Simulation summary

ordered Mg<sub>0.5</sub>Cd<sub>0.5</sub>Se (R3m, no. 160), -1% biaxial strain parallel to (10-10) by PBE0@PBE => calculated lowest direct band-gap energy E<sub>dir</sub> 2.738 eV
ordered InTe<sub>0.5</sub>S<sub>0.5</sub> (Ima2, no. 46), uniaxial ε_[100] = +2%, ε<sub>⊥</sub> = 0 by r2SCAN => calculated lowest direct band-gap energy E<sub>dir</sub> 0.288 eV
FeCsS<sub>2</sub> (Immm, no. 71), uniaxial ε_[010] = +1.5%, ε<sub>⊥</sub> = 0 by PBE (remark: doubtful: it relaxed to a cell whose proportions differ from the given one's by over 8%) => calculated lowest direct band-gap energy E<sub>dir</sub> 0.978 eV
Al2SbPO8 (P222) by HSE06@PBE => calculated lowest direct band-gap energy E<sub>dir</sub> 4.685 eV